First-principles data

At the transition-state theory on ωB97M(2)//PBE0-D3(BJ) level, the gas-phase reaction SnMe3(OtBu) → SnMe3(OH) + Me2C=CH2 (remark: not checked against measurements) shows a log10 of the first-order rate coefficient at the high-pressure limit, in s⁻¹, at 200 °C of -13.9, a log10 of the first-order rate coefficient at the high-pressure limit, in s⁻¹, at 300 °C of -9.1 and a log10 of the first-order rate coefficient at the high-pressure limit, in s⁻¹, at 400 °C of -5.7.
According to LAK on r2SCAN geometries, an H on metal at an O vacancy holding two H (charge 0) in low-density non-crystalline InGaZnO4 (mass density 5.53 g/cm³) (remark: such values missed their lab check, which had only other elements; a learned potential made the glass; some sites aren't minima in HSE06; some sites include a lasting rearrangement of the glass) has a size of the quadrupole coupling C_Q of ²H (mean over the 3 sites where it's bonded to 1 In and 1 Ga) of 0.072 MHz and a size of the quadrupole coupling C_Q of ²H (mean over the 4 sites where it's bonded to 1 In and 1 Zn) of 0.069 MHz.
At the LDA on r2SCAN+rVV10 geometries level, V_O at the 180° domain wall parallel to (010) in the polar orthorhombic Pca2₁ phase of HfO2 (with the tetragonal pattern kept and the polar layers in register, at -1% biaxial strain across the polar axis, charge +2, defect at (0.25, 0.75, 0.25) of the non-polar parent's cell, 3-fold O site, one defect per 53 Å² of wall) (remark: not checked against measurements; uncorrected for its images' field, which can attract the wall) shows an absolute domain-to-domain energy difference of the defect of 0.023 eV.
At the optB88-vdW//r2SCAN+rVV10 level, TiCl4 adsorbed on a full inhibitor layer of bis(dimethylamino)dimethylsilane (bound by SiMe2(NMe2)2 → SiC6H17N2* + ½ H2; 1.9 per nm²) on clean Ru(0001) (lateral cell area: 1.57 nm²) (remark: not checked against measurements; it binds more strongly between the inhibitors; the adsorbed precursor is ionized, so this holds only at about one per cell) shows an E_ads of the molecule (negative = bound) of -1.00 eV.
According to PBEsol ΔSCF on r2SCAN+rVV10 geometries, a C atom (bonded to 3 H and C; C-C 1.52 Å) of intact adsorbed Ru(EtCp)2 on clean Ir(111) (coverage 0.98 × 10¹⁴ cm⁻²) (remark: its lab check passed, but had no case like this; partly dissociated, with a bond stretched by over 18%; at best metastable, as a reacted form is lower; the hole is probably overscreened in this small cell) has a binding energy of the C 1s photoemission line (zero at the Fermi level, calibrated using one measured line) of 284.58 eV.
According to B2GP-PLYP-D3(BJ)//ωB97X-D3(BJ), gaseous BEt3 (name: triethylborane) has a vertical IP of 10.00 eV and an adiabatic IE of 9.09 eV.
At the rev-vdW-DF2//r2SCAN+rVV10 level, the reaction H* + H* → H2(g) (recombinative desorption) with one atom from each of two neighbouring top atoms that aren't dimerised (SiH-H and SiH-H) on H-covered Si(001)-2×1, strained by −3.0% in its plane (2.22 nm² cell) (remark: r2SCAN+rVV10 missed its lab check on barriers; a lower path may exist) shows a barrier height of 2.54 eV and a reverse activation barrier measured from the adsorbed final state of 2.49 eV.
According to DFT (LDA), Sr/Hf co-substituted wurtzite GaN with cation-site fractions of 4.17% Sr and 4.17% Hf (unstressed, disorder represented by a single Ga44Sr2Hf2N48 quasirandom cell) (remark: not checked against measurements) has a piezoelectrically stiffened longitudinal sound velocity along the c axis of 7.39 km/s.
According to PBEsol ΔSCF on r2SCAN geometries, vanadium (V, which isn't a vacancy) on Ti's site in anatase TiO2 in I41/amd (charge +1, atom: Ti with 6 O at 1.91 to 2.09 Å, 3.0 Å from the defect) (remark: such values missed their lab check, which had only other elements) has a Ti 2p BE shift vs. pristine crystal of 0.07 eV.
At the HSE06 on r2SCAN+rVV10 geometries level, SrSnO3 perovskite (biaxially strained (001) film, ε = -2%, space group P21/m) (remark: not checked against measurements) shows a calculated band-gap energy of 3.9 eV.
According to RPBE//rev-vdW-DF2, MoCl4 on O-precovered Mo(110) (10.7 O/nm²) (simulation cell of 1.12 nm² in the surface plane) (remark: the same calculation in rev-vdW-DF2 missed its lab check on clean surfaces; it may split as it lands; a ligand has nearly left the adsorbed molecule; the layer has a lower arrangement that the search missed) has a surface binding energy of the adsorbate, Eb (negative if bound) of -0.37 eV.
At the DFT-r2SCAN level, an interstitial O2 molecule in amorphous In-Zn oxide (In:Zn = 1:2) (remark: a learned potential made the glass; not checked against measurements, and a related check on crystals missed) shows a σ[ε(0/-2)] across void-adjacent sites of 0.12 eV, a σ[ε(0/-1)] across void-adjacent sites of 0.15 eV and a σ[ε(-1/-2)] across void-adjacent sites of 0.27 eV.
At the DFT-PBEsol level, the band of the symmetric N-H stretch of weakly hydrogen-bonded NH2 bonded to Si (4 modes per cell) at the reacting site before the step N-MoF5* + N2H4 → N-MoF4(NHNH2)* + HF (earlier: MoF6 binds at N-H and loses F as HF; one surface proton had also moved) on β-Si3N4(0001) with NH2 and NH coverages of 6.0 and 6.0 nm⁻² (lateral cell size 1.5 nm²) (remark: not checked against measurements; rough, from few k-points) shows an infrared intensity per cell, sum of the two in-plane polarizations of 310 km/mol.
According to scalar-relativistic r2SCAN, a pair of neutral Co and Xe atoms in vacuum (lowest-energy electronic state found) has an E_HOMO at R = 2.2 Å of -3.80 eV, an E_HOMO at R = 2.4 Å of -4.01 eV, an E_HOMO at R = 2.6 Å of -3.93 eV and an E_HOMO at R = 2.8 Å of -3.86 eV.
According to r2SCAN+rVV10, one Rh atom on free-standing monolayer h-BN with a six-atom hole (one ring) whose 6 rim atoms each carry one H (remark: this method missed its lab check) has an E_sheet + E_free atom − E_sheet+atom at the most stable site of 2.04 eV, a penetration transition-state energy vs. free atom of -1.10 eV, a relative energy of the deepest site (zero: Rh atom in its bulk) of 3.75 eV, a transition-state energy of through-layer migration, bulk rhodium as reference of 4.69 eV, a ΔE_min (ref. adatom on pristine sheet) of -1.04 eV and an ETS for penetration vs. adatom on the pristine sheet of -0.10 eV.
At the DFT-r2SCAN level, the N site occupied by Al in a stack of amorphous HfO2 between two TiN(111) contacts with an extra 5.2 O per nm² (interface 1, electrode-side interfacial plane, coordination 6 Ti, 8.6×10^13 cm^-2) (remark: one site in one model; the defect moves or rebonds away from this site; includes a wider rearrangement of the stack; only its sign was checked against measurements) shows an electron barrier shift (positive for an increase in effective work function) of 0.36 eV.
According to DFT-HSE06, O on Ge's site in diamond-cubic Ge in Fd-3m (net spin 0 μB at charge 0 and 1 μB at charge -1) (remark: it has rearranged away from the named sites; from an extrapolated curve; such barriers missed their lab check, and real ones can be far lower) has an electron capture barrier Eb (classical, CCD, initial charge state q = 0) of 0.31 eV and a hole capture barrier Eb (classical, CCD, initial charge state q = -1) of 0.12 eV.
At the ωB97M-V/SMD//B3LYP-D4 level, Si-F bond breaking on halogen-etched silicon with H2O as the attacking species (Si(SiH3)3-F cluster, aq.) (neat H₂O, associative path, 6 added explicit H₂O) (remark: this method missed its lab check) shows a Gibbs free energy barrier at 25 °C (largest rise from the reactants or any preceding minimum) of 62.3 kJ/mol and a log10 of the per-bond transition state theory rate in s⁻¹ at 25 °C in pure H2O of 1.9.
According to RPBE-D3//r2SCAN+rVV10, AlCl3 on alpha-cristobalite SiO2(101) bearing 4.9 surface OCH3 groups per nm² (0.61 intact molecules per nm²) (remark: not checked against measurements; at best metastable, as a reacted form is lower in r2SCAN+rVV10) has an Ead referenced to 0.5 Al2Cl6 of -0.73 eV.
According to r2SCAN + SOC + Boltzmann transport with a constant mean free path, α-Tl (crystal structure from r2SCAN) (remark: the same calculation in r2SCAN missed its lab check) has a nH(295 K) from the magnitude of the mean Hall coefficient of 16.2 ×10²² cm⁻³ and a Hall mobility at 295 K divided by the mean free path in nm of 0.297 cm2/V·s.
According to PBEsol on r2SCAN geometries, the single Shockley stacking fault (1,3) on (0001) in SiC in P63mc (4H polytype, Zhdanov numbers counted towards the Si face) has a fault energy per unit area of 17.7 mJ/m².
According to DFT-r2SCAN, C in Fd-3m (under a constant hydrostatic pressure of 4 GPa, in tension along [100], other stresses relaxed, stress and strain counted from the hydrostatic state) has a [010] lateral strain at a longitudinal tensile strain of 30% of 1.2 %.
At the r2SCAN ΔSCF level, a Ga atom (neighbours O at 1.93, 1.94, 1.97 and 2.03 Å; H at 1.58 Å; nearest metal Ga at 2.73 Å; 1.58 Å from the defect) at an O vacancy holding two H (charge 0; as two H on metals; the missing O was bonded to 3 Ga; nearest metals Ga at 2.0 Å, Ga at 2.0 Å, Ga at 2.5 Å, Ga at 3.2 Å and Ga at 3.6 Å) in amorphous InGaO_x (In/Ga = 1/5) (remark: not checked against measurements; a learned potential made the glass) shows a Ga 2p BE shift vs. mean Ga BE of the defect-free film of -0.44 eV.
According to optB88-vdW on rev-vdW-DF2 geometries, an ordered monolayer of the thiol C4H10S (R-SH → RS* + ½ H2, R = butyl) on clean Ni(111) (3.85 molecules/nm², 1 per cell) (remark: not checked against measurements; uncertain by about 0.2 μB) has a change in spin moment of the ferromagnetic slab upon adsorption of -0.4 μB per molecule.